crystal	symmetry	system	functional	remark	result
indium phosphide	-	indium-site arsenic, charge +1, spin 1/2, about Td symmetry, nucleus: In with 4 P at 2.56 to 2.57 Å, 6.5 Å from the atom with the most spin, mean of 12 alike	HSE06	-	net spin on the atom (in its Voronoi cell) 0.002 electrons; net p spin on the atom (in its PAW sphere) 0.002 electrons
Ga substituting for Ni in amorphous Ni60Nb40	-	average over sites	RPBE on r²SCAN geometries	not checked against measurements; a learned potential made the glass; only 2 sites gave a value	substitution energy (against bulk Ga and bulk Ni) -0.04 eV
amorphous ternary oxide containing indium and zinc in a mole ratio of 2 to 1	-	O atom (bonded to 2 In and 2 Zn; to 3 In and 2 Zn without the defect; 3.63 Å from the defect) at an O vacancy holding one H (charge -1; as H on metal; the missing O was bonded to 3 In; nearest metals In at 1.8 Å, In at 2.1 Å, In at 2.7 Å, In at 3.5 Å and In at 3.6 Å)	r2SCAN	such values missed their lab check; a learned potential made the glass; it may ionize in a larger cell; metals trap two of the electrons, and in HSE06 such forms are almost never as stable as charge +1; the sign means little, as η is near 1	quadrupole coupling C_Q of ¹⁷O 2.03 MHz; field-gradient asymmetry η 0.97
gaseous AlMe2(OH2)	-	name: aquadimethylaluminium	binary-encounter-Bethe (BEB) theory on Hartree-Fock orbitals with an ωB97M-V threshold	this method missed its lab check	peak total electron-impact ionization cross section 12.4 Å²
4H-silicon carbide	-	boron–gallium defect pair (B_Si–Ga_Si), 4H polytype, charge -1, spin 1/2, on the hexagonal site of Si and the hexagonal site of Si, about C1 symmetry, nucleus: C with 1 B at 1.67 Å, 2 Si at 1.89 Å and 1 Ga at 2.15 Å, with the most spin	HSE06	-	isotropic ¹³C hyperfine coupling a 36.5 MHz; axial ¹³C hyperfine coupling b (A∥ = a + 2b) 37.3 MHz; net spin on the atom (in its Voronoi cell) 0.391 electrons; net s spin on the atom (in its PAW sphere) 0.012 electrons; net p spin on the atom (in its PAW sphere) 0.210 electrons
amorphous SiO2 with 4.1 Si-CH3 per nm²	-	one impact of a neutral 25 eV Xe atom, incident along the normal, aimed at a point 0.1 Å from the highest Si atom, on a line that passes 1.28 Å from H 1.7 Å above the top and 1.40 Å from C 0.8 Å above the top, slab at 0 K	r²SCAN+rVV10 on r²SCAN geometries	not checked against measurements; one trajectory, not a mean; a learned potential made the glass; too near zero to tell its sign	lasting energy change (of the relaxed slab and whatever left it, at rest, over the untouched slab and the free projectile) -0.04 eV
tetragonal copper dialuminide	I4/mcm	freestanding 3.11 nm thick membrane with (110) surface orientation, made, [1-1-1] transport at 300 K, 29-atomic-layer slab with two Al-terminated surfaces, each cleaved 1.35 Å above the underlying Al layer, top side carrying an ordered F adlayer of 4.9 × 10¹⁴ atoms/cm²	r2SCAN	not checked against measurements	ballistic conductance per width 27.1 G₀/nm; ballistic conductance per cross-sectional area 0.675 ×10¹⁵ S/m²; ratio to the bulk's ballistic conductance per area 0.706; ratio to the bulk's conductivity (at the same constant relaxation time) 0.554; ratio to the clean film's ballistic conductance (along the same crystal direction) 0.856
clean Si(111)-(2×2) adatom surface	-	band of the antisymmetric deformation of GeH3 bonded to Si (4 modes per cell) at the reacting site after the step Ge2H6(g) → GeH3* + GeH3* (at an adatom and the nearest rest atom (bare Si and bare Si)), 1.5 nm² supercell	PBEsol	not checked against measurements; the product may have lower forms	infrared intensity (per cell, field normal to the surface) 0.0 km/mol
amorphous In-Ga-Zn oxide (In:Ga:Zn = 1:2:1)	-	O atom (bonded to 2 In and 2 Zn; 3.68 Å from the defect) at interstitial H (charge -1; as a hydroxyl; nearest metals Ga at 2.3 Å, Ga at 2.4 Å, In at 2.5 Å, Ga at 2.6 Å and In at 2.9 Å)	r2SCAN	such values missed their lab check; a learned potential made the glass; metals trap two of the electrons, and in HSE06 such forms are almost never as stable as charge +1; includes a lasting rearrangement of the glass	quadrupole coupling C_Q of ¹⁷O 1.53 MHz; field-gradient asymmetry η 0.49
YSi	Cmcm	off-center Cl on Y's site	PBEsol + defect scattering theory	not checked against measurements	residual resistivity in the dilute limit (averaged over directions) 83.9 μΩ cm per at.%
amorphous ternary oxide containing indium and zinc in a mole ratio of 1 to 5	-	O atom (bonded to 2 In and 1 Zn; to 2 In and 2 Zn without the defect; 3.16 Å from the defect) at interstitial H (charge -1; as H on metal; nearest metals Zn at 1.7 Å, In at 1.9 Å, In at 2.8 Å, Zn at 2.8 Å and Zn at 2.9 Å)	LAK on r²SCAN geometries	such values missed their lab check; a learned potential made the glass; usually not the lowest form at this charge	quadrupole coupling C_Q of ¹⁷O 2.15 MHz
gas-phase ion-pair formation e⁻ + Zr(NCO)(NMe2)3 → Zr(NCO)(NMe2)2⁻ + NMe2⁺ (rearranged) + e⁻	-	-	r²SCAN-D4//ωB97X-D3(BJ)	not checked against measurements	thermochemical threshold energy at 0 K 9.28 eV
*CHOH → *CH + *OH on the Al-terminated (10-11) facet of Ni2Al3	-	-	r²SCAN+rVV10//rev-vdW-DF2	not checked against measurements	reaction energy (each species adsorbed separately) -3.12 eV
O-site F in amorphous In-Ga mixed oxide ([In]:[Ga] = 1:2)	-	O site originally coordinated by two Ga at 1.81 and 1.86 Å and one In at 2.06 Å	HSE06 (relaxed in HSE06)	a learned potential made the glass; not checked against measurements; one site in one model	Fermi level, counted upwards from the conduction band minimum, at which the ion takes two electrons and parts into a neutral O vacancy and a distant ion (charge +1) 0.29 eV
transition state 2 of the GeH2(SiH3)-SiH3 + OH⁻ reaction in aqueous solution (Ge–Si scission, cluster model of SiGe)	-	no further explicit waters, etchant at 1 mol/L, direct path with no adduct; at this point: H transfer	ωB97M-V/SMD//B3LYP-D4	-	intrinsic atomic orbital charge on the central Ge 0.64 e; intrinsic atomic orbital charge on the leaving Si 0.09 e
cleavage of the Si–Cl bond in the SiH(SiH3)2–Cl cluster model of halogen-etched silicon by HF2⁻ in aqueous solution	-	plus 3 explicit H2O, etchant conc. 1 M, proceeding associatively	B3LYP-D4/C-PCM	this method missed its lab check; rough, as its top isn't a saddle	Gibbs energy rise at 25 °C (between the two points that set ωB97M-V's barrier) 35.8 kJ/mol